Calculated properties

K₂N₄TiW (I4̄); hybrid DFT (HSE06); formation energy -0.8 eV/atom
Hg₂InRbSe₄ (I222); vdW-DF3-opt2; mean electron effective mass 0.25 m_e
BrCl₅Cs₂Mn (I4mm); SCAN+rVV10 (remark: doubtful: it includes the strain energy of another functional's geometry); formation energy -1.8 eV/atom
MgFe2O3 (Immm); DFT-PBEsol; density of states within about 0.4 eV of the Fermi level 0.441 states/eV per atom; spin polarisation near the Fermi level -78.24 %; largest spin moment on one atom 3.493 μB
As₃HgMgPSn₂ (P1), biaxially strained by +0.75% in the (001) plane; PBEsol0+SOC; volume 26 Å³/atom
Lu₃MgO (Pm3̄m); HISS; lowest optical phonon at the zone centre (negative if imaginary) 103.9 cm⁻¹
AsF₅ORb₂ (I4mm), biaxially strained by -0.5% in the (110) plane; DFT-PBEsol; volume 17 Å³/atom
CMo₂ (P3̄m1); SG4; resistivity times mean free path, ρλ (in the basal plane) 8.883 10⁻¹⁶ Ω m²; resistivity times mean free path, ρλ (along c) 6.158 10⁻¹⁶ Ω m²
CaN₂SrZn (I4mm); PBEsol on HSE06 bands+SOC; electron mobility at 300 K (mean over directions) 89.67 cm²/(V s); electron mobility at 300 K (in the basal plane) 62.84 cm²/(V s); electron mobility at 300 K (along c) 143.3 cm²/(V s)
AlAuMg (F4̄3m); DFT (r2SCAN); lattice constant a 6.190 Å; density 6.951 g/cm³; mean distance to the nearest neighbour 2.680 Å; mean distance from Al to its 4 nearest neighbours 2.680 Å
SrHgIn2Ge (I4mm); DFT-PBEsol; calculated band gap 0.0 eV
SrNiCuSi (R3m); PET-OMat-S (machine-learned potential); volume 19 Å³/atom
SnHfSi2O8 (Cmmm); DFT (r2SCAN); density 6.661 g/cm³; mean distance to the nearest neighbour 1.837 Å; lattice constant a 6.312 Å; lattice constant b 6.467 Å; lattice constant c 5.879 Å; mean distance from the Hf site to its 6 nearest neighbours 2.050 Å
InGaSn2 (P4/mmm); optPBE-vdW; lowest optical phonon at the zone centre (negative if imaginary) 34.89 cm⁻¹
Br₆K₂Te (I4/m); GW (G₀W₀@r2SCAN); calculated smallest direct gap 4.036 eV
Cu₃PSSe₃ (Cm); DFT (r2SCAN); lattice constant a 7.630 Å; lattice constant b 7.693 Å; lattice constant c 6.527 Å; density 5.205 g/cm³; mean distance to the nearest neighbour 2.234 Å; β of the conventional cell 125.2 °